First-principles data

- one N$_2$ molecule on free-standing monolayer 1H-MoS$_2$ with two S vacancies, one in each face at the closest possible separation, chemisorbed: r2SCAN+rVV10 (remark: one such state, which may not be the lowest) distance d$_{CM}$ along the surface normal from the sheet's mid-plane to the centre of mass 0.00 angstrom, lateral distance of the center of mass from the defect center 0.00 angstrom, molecular tilt angle relative to the sheet normal 0 °, QTAIM charge of the molecule -1.68 e, shortest contact distance d$_{min}$ from N in the molecule to Mo in the sheet 2.04 angstrom, intramolecular N-N bond length 1.517 angstrom